amorphous CuNiSi alloy (atomic ratio Cu:Ni:Si = 53:33:14) by r²SCAN (remark: a learned potential made the glass) => Young's modulus 94.676 GPa
amorphous CuNiTaZr alloy (atomic ratio Cu:Ni:Ta:Zr = 61:18:13:8) by r²SCAN (remark: a learned potential made the glass; the density missed its lab check) => Young's modulus 99.803 GPa, mean coordination by solid-angle shells 12.156, mean bond length by solid-angle shells 2.641 Å
amorphous WB alloy (atomic ratio W:B = 72:28) by r²SCAN (remark: a learned potential made the glass) => Young's modulus 239.092 GPa
amorphous ZrAlSi alloy (atomic ratio Zr:Al:Si = 59:15:26) by r²SCAN (remark: a learned potential made the glass; the density missed its lab check) => Young's modulus 114.934 GPa, mean coordination by solid-angle shells 11.843, mean bond length by solid-angle shells 3.033 Å
ZrFe4Al (space group F-43m) by r²SCAN => Young's modulus 180 GPa
amorphous FeB alloy (atomic ratio Fe:B = 84:16) by r²SCAN (remark: a learned potential made the glass) => Young's modulus 141.633 GPa
amorphous FeNbB alloy (atomic ratio Fe:Nb:B = 70:6:24) by r²SCAN (remark: a learned potential made the glass; the density missed its lab check) => Young's modulus 169.242 GPa, mean coordination by solid-angle shells 12.010, mean bond length by solid-angle shells 2.477 Å
amorphous Zr63Pd37 by r²SCAN (remark: a learned potential made the glass) => Young's modulus 60.882 GPa
amorphous NiNbMo alloy (atomic ratio Ni:Nb:Mo = 60:31:9) by r²SCAN (remark: a learned potential made the glass; the density missed its lab check) => Young's modulus 130.491 GPa, mean coordination by solid-angle shells 12.137, mean bond length by solid-angle shells 2.66 Å
amorphous Zr58Mo34Ni8 by r²SCAN (remark: a learned potential made the glass) => Young's modulus 69.046 GPa
amorphous W7Ti3 alloy by r²SCAN (remark: a learned potential made the glass) => Young's modulus 151.209 GPa
amorphous FeB alloy (atomic ratio Fe:B = 85:15) by r²SCAN (remark: a learned potential made the glass) => Young's modulus 145.922 GPa